r2SCAN predicts that Ga1 Rh6 Ti1 in P4/mmm, #123 has a distance between nearest rhodium atoms of 2.68 Å, a Rh–Ga nearest-neighbor distance of 2.69 Å and a Ti–Rh nearest-neighbor distance of 2.70 Å. r²SCAN+U predicts that Cs2RbVF6 in R-3m has an electron density-of-states effective mass of 16 mₑ, an effective density of states in the conduction band at room temperature of 1.6e+21 per cm³, a ΔE to next CB (same spin) of 2.14 eV, a separation between Ec↑ and Ec↓ of 1.22 eV, a mh* (DOS) of 27 mₑ and a VB effective density of states at room temperature of 3.6e+21 per cm³. r2SCAN predicts that C1 Ga6 Ta10 in P-31m, #162 has an elastic constant C11 of 372 GPa, an elastic constant C12 of 144 GPa, an elastic constant C13 of 108 GPa, an elastic constant C33 of 388 GPa, an elastic constant C44 of 111 GPa and an elastic constant C15 of 21.8 GPa. r2SCAN gives Rh1 Ru3 Sc4 in I4/mmm, #139 an ε2^inter(0.5 eV) of 34, an ε2^inter(0.75 eV) of 17, an ε2^inter(1 eV) of 8.4, an ε2^inter(1.25 eV) of 5.2, an ε2^inter(1.5 eV) of 6.0 and an ε2^inter(2 eV) of 9.7. r2SCAN predicts that Ga5 Pt1 Zr1 in P4/mmm, #123 has a DOS(EF) of 0.37 per eV per atom. r2SCAN predicts that Ag3 Yb5 in I4/mcm, #140 has a T_lum (film thickness 10 nm) of 34 %, a spectral width of the indefinite-permittivity range of 0.00 eV and a mean interband ε″ (800–2500 nm) of 46. r2SCAN gives B2 Ir2 La3 N3 in I4/mmm, #139 an ε2^inter(3 eV) of 11 and an ε2^inter(5 eV) of 7.4. r²SCAN+rVV10 gives Cl6 La1 Na1 Rb2 in P2_1/c, #14 a Na–Cl nearest-neighbor distance of 2.74 Å, a La–Cl nearest-neighbor distance of 2.77 Å and a Rb–Cl nearest-neighbor distance of 3.28 Å.